ωB97M-V/C-PCM//B3LYP-D4 run on the aqueous cleavage of the Si-C bond of Si(OH)3-CH2SiH3 (a cluster model of SiC or SiCO) by F⁻, 2 further explicit waters, etchant at 1 mol/L, associative path (remark: this method missed its lab check) finished: Δ‡G at 25 °C (greatest increase from the reactants or any preceding local minimum) = 116.3 kJ mol⁻¹, log10 of the Eyring rate constant per bond (s⁻¹) at 25 °C and 1 M etchant = -7.6
optB88-vdW//rev-vdW-DF2 run on elementary step CCO* + * → C2* + O* on Ru(10-11) (remark: the same calculation in rev-vdW-DF2 missed its lab check) finished: E_TS − E_IS, with the adsorbed reactant as initial state = 1.53 eV
DFT-PBEsol run on Ga2O3(010) (β phase, hydroxylated, terminal OH 5.8/nm², bridging OH 5.8/nm²), band of the bend of OH bonded to two Ga (mixed with the bend of OH bonded to Ga; the 4th highest in wavenumber of 6 such; 2 modes per cell), computational cell 1.4 nm² in area (remark: not checked against measurements) finished: I_IR per cell (E ⊥ surface) = 3.0 km/mol
scalar-relativistic r2SCAN run on Li + Sr system (two neutral atoms in free space), lowest state found, E_int/V_nn, with V_nn the nuclear repulsion energy (remark: not checked against measurements) finished: screening function φ(0.1 Å) = 0.484, screening function φ(0.125 Å) = 0.419, screening function φ(0.15 Å) = 0.364, screening function φ(0.2 Å) = 0.280, screening function φ(0.25 Å) = 0.224, screening function φ(0.3 Å) = 0.186
r2SCAN+rVV10 on rev-vdW-DF2 geometries run on single Mo adatom on a free-standing pristine 1H-NbS2 monolayer (remark: not checked against measurements; noisy, as this method makes the sheet falsely magnetic) finished: through-plane migration barrier across the sheet from the landing site = 2.19 eV, permeation barrier across the sheet, referenced to the lowest-energy site = 2.40 eV
PBE0-D3(BJ)//ωB97X-D3(BJ) run on the gas-phase dissociation AsHF → AsH + F (remark: not checked against measurements) finished: bond strength (BDE, 0 K) = 4.14 eV
LAK on r2SCAN geometries run on a-InGaZnO (In:Ga:Zn = 2:1:1), In atom (bonded to 6 O; 2.79 Å from the defect) at interstitial H (charge +1; as a hydroxyl; nearest metals In at 2.6 Å, In at 2.8 Å, Ga at 2.8 Å, In at 2.9 Å and Ga at 3.1 Å) (remark: such values missed their lab check, which had only other elements; a learned potential made the glass) finished: C_Q(¹¹⁵In) = 130 MHz
TASK run on interstitial H near the interfaces of the Hf0.5Zr0.5O2/SiO2 stack on Si(001), 2.8 Å into the amorphous SiO2 from interface 3, the second interface of SiO2 with Hf0.5Zr0.5O2, bonded to 1 O at charge +1, bonded to 1 Si at charge -1 (remark: one site in one model; includes a wider rearrangement of the stack; the same calculation in HSE06 missed its lab check) finished: thermodynamic charge-state transition energy (+1/-1) from the top of the silicon valence band = 0.31 eV
ωB97M-V//ωB97X-D3(BJ) run on gas-phase dissociative electron attachment e⁻ + EtC≡CEt → CH3CH2CCCH2CH2 + H⁻, parent molecule: 3-hexyne (remark: not checked against measurements) finished: thermochemical reaction threshold ΔE(0 K) = 3.55 eV
transition-state theory on r2SCAN+rVV10 run on Co(0001) (clean surface), reaction Hf(NMe2)4 → Hf(NMe2)3* + NMe2* (Hf(NMe2)4 = tetrakis(dimethylamido)hafnium) at a full inhibitor layer of (dimethylamino)trimethylsilane (bound by SiMe3(NMe2) → SiC5H14N* + ½ H2; 2.0 per nm²), less one molecule per cell,, surface cell area 1.47 nm², p = 10 Pa (remark: not checked against measurements; an unconfirmed saddle; the inhibitors move aside, over an unknown barrier; with estimated vibrations) finished: log10 of the pre-exponential factor for the reaction from the adsorbed state in s⁻¹ at 250 °C = 9.9, log10(k/s⁻¹) from the adsorbed state at 250 °C = 12.8, base-10 logarithm of the reverse rate coefficient in s⁻¹ at 250 °C = 8.8, lg(r_f / s⁻¹) per site, reverse reaction excluded, T = 250 °C = 4.1
DFT-r2SCAN run on Ti-terminated C49 TiSi2(010) / 8 O atoms per nm² / Si2-terminated C49 TiSi2(010) junction, bottom-up layer sequence, 0° between close-packed rows (remark: an idealized interface; a lower structure may exist) finished: areal Bader charge density of the O = -11.5 e/nm²
DFT-r2SCAN run on scandium-doped tetragonal Hf0.5Zr0.5O2 (space group P42/nmc) with Sc on 6.25% of its cation sites and compensating vacancies on 1.56% of its O sites, lattice-matched to the polar phase's (111) plane under -3% biaxial strain, own minimum-energy orientation, cation disorder from a single Hf15Zr15Sc2O63 SQS (remark: not checked against measurements; the tetragonal cell is distorted, and is tetragonal only on average) finished: smallest pseudocubic lattice constant = 5.125 Å, intermediate-length cell edge in the pseudocubic setting = 5.132 Å, longest pseudocubic lattice parameter = 5.273 Å
a collision-limit estimate on ωB97M-V//PBE0-D3(BJ) run on gas-phase reaction PbF4 → PbF3 + F (remark: not checked against measurements) finished: maximum possible log10 k∞ at 200 °C, k∞ in s⁻¹ = -15.6, maximum possible log10 k∞ at 300 °C, k∞ in s⁻¹ = -9.8, maximum possible log10 k∞ at 400 °C, k∞ in s⁻¹ = -5.7
r2SCAN+rVV10//rev-vdW-DF2 run on the reaction CH3NH* → CH2NH* + H* on Hf/N-terminated HfN(100) (remark: the same calculation in rev-vdW-DF2 missed its lab check; the program warned about an electronic state) finished: E_TS − E_IS, with the adsorbed reactant as initial state = 0.90 eV
r2SCAN ΔSCF on r2SCAN+rVV10 geometries run on Cl-terminated Si(100)-(2×1) (one Cl per dimer atom), Cl atom (bonded to Al; one of 3 alike) of intact adsorbed AlCl3, coverage = 0.85/nm2 (remark: its lab check passed, but had no case like this) finished: Cl 2p3/2 binding energy (referenced to the vacuum level of the adsorbate-free surface, calibrated to one measured line) = 204.15 eV
DFT-HSE06 run on baddeleyite (ZrO2), interstitial magnesium (Mg_i) diffusion, path: the lowest for long-range travel, charge +2 (remark: a rival form or path lies close; not checked against measurements) finished: migration volume ΔV_m = ∂E_m/∂P = 7.2 Å3, rate of change of the diffusion barrier with equibiaxial tensile strain in the (001) plane = -75 meV/%, change in migration barrier per unit tensile strain, uniaxial stress along [100] = -33 meV/%
CCSD(T)//PBE0-D3(BJ) run on gas-phase reaction Ru(Me-amd)2(CO)2 + H2 → RuH(Me-amd)(CO)2 + HMe-amd, Me-amd: N,N'-dimethylacetamidinato (remark: not checked against measurements) finished: reaction enthalpy at 298 K = 61.6 kJ mol⁻¹
LAK on r2SCAN geometries run on melt-quenched amorphous InGaZnO4 (quench rate 270 K/ps), O atom (bonded to 2 Ga and 1 Zn at 1.86 to 1.97 Å), defect-free, melt-quenched sample 4 (remark: such values missed their lab check; a learned potential made the glass) finished: ¹⁷O C_Q = 4.35 MHz
PBE0-D3(BJ)//ωB97X-D3(BJ) run on gas-phase dissociative ionization e⁻ + ZnPh2 → ZnPh + Ph⁺ + 2 e⁻ (remark: not checked against measurements) finished: thermochemical reaction threshold ΔE(0 K) = 11.66 eV
CCSD(T)//ωB97X-D3(BJ) run on silyl-transfer reaction SnCl2 + SiH4 → Sn(SiH3)Cl + HCl in the gas phase (remark: not checked against measurements; its basis overbinds saddles with such heavy atoms, so the barrier is probably too low) finished: activation enthalpy at 298 K relative to the separated reactants on the singlet surface = 141.0 kJ mol⁻¹
DFT-r2SCAN run on Cl_i defect in amorphous In-Ga oxide, cation ratio In:Ga = 3:1, at a site where it rests at charge -1 as a chloride ion, with Cl bonded to In at 2.47 Å, In at 2.64 Å, Ga at 2.69 Å, Fermi level at the conduction band minimum, against ½Cl2 (remark: a learned potential made the glass; not checked against measurements; one site in one model) finished: E_form, charge state -1 = 0.37 eV
DFT-r2SCAN run on IrAl in Pm-3m, free-standing 1.21 nm diameter [110] nanowire, 36 atoms per repeat, as Al18Ir18, 300 K, current along the wire (remark: not checked against measurements; magnetic here, unlike the bulk, perhaps spuriously; functionals differ widely on its moments) finished: ballistic quantum conductance at ΔE_F = -0.2 eV = 8.24 G₀, ballistic quantum conductance at ΔE_F = -0.1 eV = 8.95 G₀, ballistic quantum conductance at ΔE_F = +0.1 eV = 7.73 G₀, ballistic quantum conductance at ΔE_F = +0.2 eV = 8.17 G₀
PBEsol + Landauer transport run on Mn on the Ni site at the (110) twin boundary in MnP-type NiSi, with 1.47 solute atoms per square nanometre (remark: the same calculation in r2SCAN missed its lab check on pure metals' clean boundaries; the functionals differ widely on the added resistance; what a magnetic solute adds depends strongly on the functional; the functionals differ on the solute's moment; may not be converged) finished: increase in resistance-area product over the clean boundary = 0.31 fΩ m², RA = 1.46 fΩ m², average reflection probability R = 47.4 %, Landauer conductance divided by cross-sectional area = 0.3246 ×10¹⁵ S/m²
ωB97M-V/SMD//B3LYP-D4 run on aqueous oxidation of the Si-H bond of Si(BH3⁻)(SiH3)(OH)-H (a cluster model of silicon with boron) by H2O2, oxidation by a one-step mechanism, 1 mol dm⁻³ etchant, 3 explicit water molecules added (remark: this method missed its lab check; B3LYP-D4 and ωB97M-V disagree, so the saddle may be misplaced; probably too high, as this functional overestimates saddles with a long O-O bond) finished: Δ‡G at 25 °C (greatest increase from the reactants or any preceding local minimum) = 142.7 kJ mol⁻¹, log10 of the Eyring rate constant per bond (s⁻¹) at 25 °C and 1 M etchant = -12.2, log_10 of the per-bond second-order Eyring rate constant (M⁻¹ s⁻¹) at 25 °C in the dilute limit = -12.2
PBEsol on rescaled r2SCAN geometries run on AlTi in P4/mmm, freestanding (001) thin film (t = 3.05 nm), indices of the four-atom cell, 15 atomic layers, both faces Al-terminated, 300 K, current along [100] (remark: not checked against measurements) finished: ballistic electrical conductance per unit transverse length = 29.5 G₀/nm, ballistic Landauer conductance per cross-sectional area G/A = 0.756 ×10¹⁵ S/m², bulk-normalized ballistic conductance per area = 0.845, conductivity normalised by its bulk value at the same constant τ = 0.757
DFT-r2SCAN run on B-doped 4H-SiC (P6₃mc, 1.0×10²¹ cm⁻³, 2.08% of Si sites substituted), ordered array of neutral impurities on hexagonal (h) sites, 4 nearest-neighbor C, pure host's r2SCAN lattice, local symmetry 3m, spin-orbit coupling neglected (remark: not checked against measurements; another form is close in energy, and other methods may prefer it) finished: doped-to-undoped band velocity ratio at the Fermi surface, corrected for supercell band folding = 0.99, band-unfolding weight on the Fermi surface = 92 %, B contribution to the band at the Fermi level = 1.5 %, replaced-atom character of the undoped band at the Fermi surface = 0.5 %
r2SCAN+rVV10 run on SiO2(101) surface in the α-cristobalite phase with a silanol number of 4.9 OH/nm² (single silanols), etch step (*O)3SiBr + HCl(g) → (*O)2SiBrCl + *OH (HCl breaking the Si-O back bond), simulation box with 1.63 nm² in-plane area (remark: not checked against measurements) finished: energy change on adsorption of the intact reactant (negative if bound) = -0.34 eV, energy of reaction (infinitely separated reactants to product) = 0.91 eV, reaction energy E_rxn of product formation at the best site located, referenced to infinitely separated reactants = 0.08 eV
PW6B95-D3(BJ)//ωB97X-D3(BJ) run on pre-reaction complex in the gas-phase reaction of WCl5 with cyclo[OSiH2OSiH2OSiH2] to give W(OSiH2OSiH2OSiH2Cl)Cl4, doublet; second reactant: a molecular model of a siloxane ring of three Si; surface modeled: silica (remark: not checked against measurements; strong spin-orbit coupling is left out) finished: enthalpy minus the summed enthalpies of the isolated reactants, all at 298 K = -54.9 kJ mol⁻¹
DFT-r2SCAN run on amorphous oxide of In and Ga in the atomic ratio 1:5, O atom (bonded to 3 Ga; 2.91 Å from the defect) at an O vacancy (charge +2; the missing O was bonded to 3 Ga; nearest metals Ga at 2.1 Å, Ga at 2.6 Å, Ga at 2.7 Å, Ga at 3.1 Å and Ga at 3.4 Å) (remark: such values missed their lab check; a learned potential made the glass; includes a lasting rearrangement of the glass) finished: ¹⁷O C_Q = 6.74 MHz, EFG asymmetry parameter η = 0.17
ωB97M-V//ωB97X-D3(BJ) run on gas-phase dissociation ScCl2(NEtMe) → ScCl2 + NEtMe (remark: not checked against measurements) finished: bond strength (BDE, 0 K) = 3.78 eV
DFT-r2SCAN run on Σ39 (752)[-111] symmetric tilt grain boundary in fcc Ir (remark: this method missed its lab check) finished: GB energy = 1.824 J/m2, excess volume divided by interface area, δV = 0.34 Å
r2SCAN+rVV10 run on perovskite BaTiO3 with 1 Si for Ti in 8 formula units, stress-free, space group Cm (remark: not checked against measurements; functionals give different space groups) finished: largest oxygen shift from the ideal position = 0.21 Å